HSE06 predicts that MgZnSnO4 (P4122) has a calculated band gap of 4.04 eV.
HSE06 gives triclinic TbNaSi2O6 (P-1) (remark: 4f levels left out) a calculated band gap of 6.00 eV.
r²SCAN gives Er2Hf2O7 (Fd-3m) (remark: 4f levels left out) a calculated band gap of 3.40 eV.
an optimally tuned hybrid gives alpha-MgSO4 a calculated band gap of 10.13 eV.
DD-r²SCANH with spin-orbit coupling gives orthorhombic VSr2O4Br (Pbcm) a calculated band gap of 6.04 eV.
HSE06 predicts that monoclinic Ba2GeAs2 (P21/c) has a calculated band gap of 0.06 eV.
HSE06 with spin-orbit coupling predicts that rhombohedral ordered ZnTe0.25Se0.75 (R3m) has a calculated band gap of 1.22 eV.
HSE06 predicts that tetragonal Ga2GeTe (I-42d) has a calculated band gap of 1.13 eV.
HSE06 gives triclinic Al8CuSi7O28 (P1) a calculated band gap of 1.84 eV.
HSE06 gives Gd3CuO6 (P-1) a calculated band gap of 2.17 eV.
HSE06+D3 predicts that rhombohedral SnPb4TeS4 (R3m) has a calculated band gap of 0.50 eV.
HSE06 predicts that monoclinic ordered Hf1.5Zr0.5N (C2/m) has a calculated band gap of 0.00 eV.